{"formula": "trigonal (NH4)2TiF6 (ammonium fluorotitanate)", "sg": "P-3m1", "case": "element: N, hole: whole", "xc": "r2SCAN, with a whole hole", "position of the first maximum in the first derivative of the full-core-hole N K-edge XAS spectrum [eV]": 405.0, "position of the first N K-edge XANES peak (full core hole) [eV]": 405.5, "N K-edge XANES first-peak cross section (full core hole) [Mb]": 7.739, "N K-edge XANES main peak position with a full core hole [eV]": 405.5}
{"formula": "Hf2(CN2)N2", "sg": "P-3m1", "case": "element: N, hole: whole", "xc": "r2SCAN, with a whole hole", "position of the first maximum in the first derivative of the full-core-hole N K-edge XAS spectrum [eV]": 399.5, "position of the first N K-edge XANES peak (full core hole) [eV]": 399.9, "N K-edge XANES first-peak cross section (full core hole) [Mb]": 2.112, "N K-edge XANES main peak position with a full core hole [eV]": 399.9}
{"formula": "Li2TaN2F", "sg": "P-3m1", "case": "element: N, hole: whole", "xc": "r2SCAN, with a whole hole", "position of the first maximum in the first derivative of the full-core-hole N K-edge XAS spectrum [eV]": 396.6, "position of the first N K-edge XANES peak (full core hole) [eV]": 397.44, "N K-edge XANES first-peak cross section (full core hole) [Mb]": 1.016, "N K-edge XANES main peak position with a full core hole [eV]": 402.9}
{"formula": "wurtzite-derived orthorhombic zinc tin nitride", "sg": "Pna21", "case": "element: N, hole: whole", "xc": "r2SCAN, with a whole hole", "position of the first maximum in the first derivative of the full-core-hole N K-edge XAS spectrum [eV]": 398.1, "position of the first N K-edge XANES peak (full core hole) [eV]": 398.8, "N K-edge XANES first-peak cross section (full core hole) [Mb]": 1.351, "N K-edge XANES main peak position with a full core hole [eV]": 402.0}